Computed values

[r2SCAN meta-GGA] LaYAgCu (space group P4mm), Cd substituting for Cu, 1 in 8: length of lattice vector a = 3.617 Å, c lattice constant = 7.429 Å, mean dopant-site bond length (CN = 13) = 3.349 Å, atomic volume change ΔΩ/Ω_0 = 1.307 %
[r2SCAN+D3(BJ)] Ga₂₃GeSe₁₂S₁₂ (space group P31m, No. 157): length of lattice vector a = 6.372 Å, c lattice constant = 31.60 Å
[r2SCAN meta-GGA] Ruddlesden-Popper Sr₃Fe₂O₆ (space group I4/mmm, No. 139), cadmium dopant on an iron site, 1 out of 8 (remark: not the ground state): length of lattice vector a = 3.927 Å, c lattice constant = 20.03 Å, mean dopant-site bond length (CN = 5) = 2.169 Å, atomic volume change ΔΩ/Ω_0 = 1.696 %
[r2SCAN+rVV10] α-stannous oxide (space group P4/nmm, No. 129), titanium dopant on a tin site, 1 out of 16: length of lattice vector a = 3.775 Å, c lattice constant = 4.652 Å, mean dopant-site bond length (CN = 4) = 1.954 Å, atomic volume change ΔΩ/Ω_0 = -3.218 %